formula & system & theory & remark & result \\
\hline
Mg-for-Al substitution at the Σ5 (310)[001] symmetric tilt grain boundary in IrAl of CsCl type & Al substitutional site, 1.3 Å off the boundary plane, 1 solute/0.85 nm² & r²SCAN & not checked against measurements & segregation energy from a substitutional site in bulk IrAl (negative if bound) 0.29 eV \\
IrAl(110)/O-terminated α-quartz SiO₂(0001) coincidence interface with Co substituted on Ir sites & one solute per 1.27 nm² of interface, lattice-matched at 10:6 surface cells with a 0° twist, mismatch strain of 1.4% and -0.6% taken up by SiO₂ & GGA-PBEsol & not checked against measurements; an idealized interface, with no sites tried inside the SiO2; the partner has distorted & segregation energy from a substitutional site in bulk IrAl (negative if bound) (most stable site) -0.70 eV \\